crystal  space group  case  theory  remark  result
ZnMgBa₂As₄  I4̄m2  -  mBEEF  -  atomic volume 25.9 A^3/atom
PtCa₂  Fm3̄m  -  SevenNet-l3i5 (machine-learned potential)  -  formation energy -0.78 eV atom⁻¹
PtTiS₄  P2/m  -  r2SCAN+D3(BJ)  doubtful  electron band mass 0.51 m0
Ba6Ni5O15  R32  at 6 GPa  BEEF-vdW  -  atomic volume 13.7 A^3/atom
CsTaCl3  P63/mmc  -  DFT-LDA  doubtful: it includes the strain energy of another functional's geometry  formation energy -1.46 eV atom⁻¹
Ni₂Zr₃Si₃Ge  Cm  -  PET-OMat-S (machine-learned potential)  -  formation energy -0.80 eV atom⁻¹
Pd₈Cr  I4/mmm  spins alternating (110) planes  DFT (PBEsol)  -  magnetization M 0.00 μB/atom
InScO₃  Pmn2₁  -  MACE-MPA-0+D3(BJ) (machine-learned potential)  without LO-TO splitting  highest Γ-point phonon frequency 628 1/cm
Bi₃Ca₇O₂  I4/mmm  -  DFT (PBEsol)  -  atomic volume 24.6 A^3/atom
NiLu₂O₄  Fmmm  -  GAM  -  largest single-site spin moment (m_max) 1.253 Bohr magnetons
CrLaH₆  R3̄m  -  r2SCAN+rVV10  not the ground state  calculated E_gap 1.13 eV
TlHgCsCl₆  P312  +3% uniaxial strain along [11-20]  HSE06 hybrid DFT  -  electron band mass 0.84 m0